Simulation summary

Formula & Symmetry & System & Theory & Remark & Result & experiment \\
\hline
Mn3PtAs & P-4m2 & - & LDA & - & D(E) averaged from about 0.4 eV below to about 0.4 eV above EF 1.146 states/eV per atom; maximum spin magnetic moment on a single atom 2.444 Bohr magnetons & - \\
BeCdSSe & Pmc21 & - & HSE06 & - & calculated minimum direct energy gap 2.993 eV & - \\
trigonal Cr1 F6 Sr1 & No. 149 & - & PBEsol+U & - & lowest ω_opt(Γ) (< 0 if imaginary) 28.22 cm^-1 & - \\
antiperovskite Sr3PbO & Pm-3m & +2% biaxial strain in the (110) plane & HSE06 & - & calculated energy band gap 0.17 eV & - \\
rhombohedral Ba2 Bi1 I1 & No. 166 & - & SG4 & - & ΔEf -1.35 eV atom⁻¹ & - \\
rhombohedral In1 O2 V1 & No. 166 & - & PBEsol & - & magnetic moment 0.42 μB/atom & - \\
tetragonal Cu1 Lu1 O1 Te1 & No. 129 & - & HSE06 & - & CBM effective mass 1.24 m_e & - \\
tetragonal Ag1 In3 Ir2 & No. 123 & - & MS-PBEl & - & ΔEf 0.01 eV atom⁻¹ & - \\
Sr6ZrO8 & Fm-3m & +4.5% uniaxial strain along [111] & rigid-ion Morse (force field) & - & strain energy per atom 9.974 meV atom⁻¹; uniaxial stress (+ tensile, − compressive) 4.111 GPa & - \\
CsRb2As & Fm-3m & - & SCAN & - & V/N 38.9 Å³ per atom & - \\
orthorhombic Ag1 Au1 Cu1 Nb1 Te4 & No. 16 & - & HSE06 & - & V/N 30.7 Å³ per atom & - \\
monoclinic Au2 Hg1 S3 Si1 Te1 & No. 8 & - & r²SCAN+D3(BJ)-ATM & doubtful: it relaxed to a cell whose proportions differ from the given one's by over 8% & V/N 24.2 Å³ per atom & - \\
cubic Cu7 Ge1 & No. 225 & +1.5% shear deformation between [110] and [001] & r2SCAN & - & λep 0.207; electron mean free path (EMFP) at 300 K 19.39 nm & - \\
tetragonal Ni1 Ti2 W1 & No. 123 & - & EAM (force field) & - & bulk modulus B 163 GPa & - \\
trigonal Pt2 S2 Se4 Ti1 & No. 156 & (0001) in-plane biaxial strain of -1.5% & LDA (VWN) & - & D(E) averaged from about 0.2 eV below to about 0.2 eV above EF 0.206 states/eV per atom & - \\
tetragonal Ag1 As1 Cu1 O4 & No. 82 & +1.5% shear deformation between [100] and [001] & PBEsol+DMFT & - & max. long-lived d moment (PM state) 0.888 Bohr magnetons; largest instantaneous d-shell magnetic moment 0.961 Bohr magnetons & - \\
monoclinic sodium hafnate (Na₂HfO₃) & No. 15 & - & HSE06+BSE & - & binding energy E_bind of the lowest momentum-direct exciton 0.848 eV; first bright exciton energy EX 4.289 eV; index of refraction n at a wavelength of 589 nm accounting for electron-hole attraction 1.784 & - \\
HfVW & P4/nmm & - & PBEsol & - & mass per unit volume 13.85 g/cc; ⟨dNN⟩ 2.689 angstrom; a 3.141 angstrom; lattice parameter c 10.04 angstrom; avg. NN distance at the Hf site (14 neighbors) 3.110 angstrom & - \\
triclinic Br1 Cl5 Li2 Sr2 & No. 1 & at the lattice parameters of Li₂Ca₂BrCl₅ & MACE-MPA-0 (machine-learned potential) & - & lowest ω_opt(Γ) (< 0 if imaginary) 57.69 cm^-1 & - \\
rhombohedral potassium calcium iodide (KCaI₃) & No. 148 & - & PET-OMat-S (machine-learned potential) & - & bulk modulus B 12 GPa & - \\
orthorhombic K1 Na2 Rb1 S1 Se1 & No. 44 & - & PBEsol & - & static k value 9.6 & - \\
trigonal Be3 S3 Se1 Zn1 & No. 156 & - & BLYP+U & - & V/N 17.3 Å³ per atom & - \\
rhombohedral Ag2 Ba1 Pd1 & No. 166 & - & PBEsol & doubtful & phonon-limited basal-plane resistivity at 300 K 16.97 micro-ohm cm; 300 K lattice-scattering resistivity along c 74.63 micro-ohm cm; λep 0.457; electron mean free path (EMFP) at 300 K 7.462 nm & - \\
Ge3C & P3m1 & - & SCAN & - & calculated energy band gap 0.00 eV & - \\
monoclinic Al2 Ga1 N4 Sc1 & No. 8 & -1% [001] uniaxial strain & PBEsol & - & V/N 11.6 Å³ per atom & - \\
beta-Sn & I41/amd & +0.8% biaxial strain in the (100) plane & r2SCAN & without LO-TO splitting & highest phonon wavenumber at q = 0 (without LO–TO splitting) 126 cm^-1 & unstrained Sn (β-Sn, I41/amd): highest zone-centre phonon 132.5 cm⁻¹ (Γ5 mode, neutron scattering) \\
tetragonal B1 Hg2 Li1 Se4 & No. 82 & - & r2SCAN & - & a 5.730 angstrom; lattice parameter c 11.25 angstrom; mass per unit volume 6.609 g/cc; ⟨dNN⟩ 2.282 angstrom; shortest Li–neighbor distance in the first coordination shell 2.493 angstrom; maximum distance from Li to its first-shell neighbors 2.493 angstrom & - \\
cubic Ag1 Na1 S1 & No. 216 & - & LDA & - & V/N 18.9 Å³ per atom & - \\
V3Mo5 & P4/mmm & at 8 GPa & r2SCAN & - & V/N 14.2 Å³ per atom & - \\
trigonal As1 Ga2 In2 Sb3 & No. 156 & - & MS-B86bl & - & calculated energy band gap 0.00 eV & - \\
monoclinic Ca4 Cd1 S6 Sr1 & No. 12 & at the lattice parameters of SrCa₄CdSe₆ & HISS+SOC & - & calculated energy band gap 3.68 eV & - \\
CrGa2S4 & P-3m1 & - & r²SCAN+rVV10 & - & a 3.667 angstrom; lattice parameter c 12.15 angstrom; mass per unit volume 3.753 g/cc; ⟨dNN⟩ 2.296 angstrom & CrGa2S4 (spinel, Fd-3m): density 4.31 g/cm³ (X-ray density) \\